{"formula": "α-Al2O3", "case": "oxygen vacancy adjacent to substitutional nitrogen on the oxygen site, net magnetization 1 μB (q = +2), 0 μB (q = +1), metastable geometry for q = +1", "xc": "HISS", "remark": "such values missed their lab check", "lattice relaxation energy in charge state +2, starting from the relaxed structure of charge state +1 [eV]": 1.66, "electron–phonon coupling strength (Huang–Rhys factor) in charge state +2, from the geometry of charge state +1": 25, "effective phonon frequency ħΩ for charge state +2 in the +2/+1 configuration coordinate diagram [meV]": 59, "lattice relaxation energy in charge state +1, starting from the relaxed structure of charge state +2 [eV]": 1.70, "electron–phonon coupling strength (Huang–Rhys factor) in charge state +1, from the geometry of charge state +2": 24, "effective phonon frequency ħΩ for charge state +1 in the +2/+1 configuration coordinate diagram [meV]": 64}
{"formula": "wurtzite AlN", "case": "substitutional phosphorus on the aluminum site, N↑ − N↓ equivalent to 0 μB at q = +2 and 1 μB at q = +1", "xc": "HSE06", "remark": "one charge is never the lowest (negative U); from an extrapolated curve; such values missed their lab check", "lattice relaxation energy in charge state +1, starting from the relaxed structure of charge state +2 [eV]": 1.53, "electron–phonon coupling strength (Huang–Rhys factor) in charge state +1, from the geometry of charge state +2": 25}
{"formula": "InGaZnO4", "sg": "P2/m", "case": "W on In's site next to interstitial O, with its cations ordered, on the In site with 6 O neighbours at a mean 2.19 Å, net spin 0 μB at charge +1 and 1 μB at charge 0, in a metastable form at charge +1", "xc": "r2SCAN", "remark": "one charge would lose its carrier to a band; such values missed their lab check", "lattice relaxation energy in charge state +1, starting from the relaxed structure of charge state 0 [eV]": 0.88, "electron–phonon coupling strength (Huang–Rhys factor) in charge state +1, from the geometry of charge state 0": 22, "effective phonon frequency ħΩ for charge state +1 in the +1/0 configuration coordinate diagram [meV]": 34, "effective phonon frequency ħΩ for charge state 0 in the +1/0 configuration coordinate diagram [meV]": 33, "0 K emission peak width (FWHM) for capture of a VBM hole by the 0 charge state [eV]": 0.46}
{"formula": "alpha-quartz SiO2", "sg": "P3221, #154", "case": "hydrogen at an interstitial site adjacent to substitutional sulfur on the oxygen site, net magnetization 1 μB (q = 0), 0 μB (q = -1), metastable geometry for q = -1", "xc": "r2SCAN", "remark": "one charge is never the lowest (negative U); such values missed their lab check", "lattice relaxation energy in charge state 0, starting from the relaxed structure of charge state -1 [eV]": 2.17, "lattice relaxation energy in charge state -1, starting from the relaxed structure of charge state 0 [eV]": 2.71}
{"formula": "β-Si3N4", "case": "substitutional germanium on the silicon site adjacent to substitutional germanium on the silicon site, net magnetization 1 μB (q = -1), 0 μB (q = -2), metastable geometry for q = -2", "xc": "r2SCAN", "remark": "one charge is never the lowest (negative U); such values missed their lab check", "lattice relaxation energy in charge state -1, starting from the relaxed structure of charge state -2 [eV]": 1.56, "electron–phonon coupling strength (Huang–Rhys factor) in charge state -1, from the geometry of charge state -2": 40, "effective phonon frequency ħΩ for charge state -1 in the -1/-2 configuration coordinate diagram [meV]": 36, "lattice relaxation energy in charge state -2, starting from the relaxed structure of charge state -1 [eV]": 1.24, "electron–phonon coupling strength (Huang–Rhys factor) in charge state -2, from the geometry of charge state -1": 28, "effective phonon frequency ħΩ for charge state -2 in the -1/-2 configuration coordinate diagram [meV]": 39}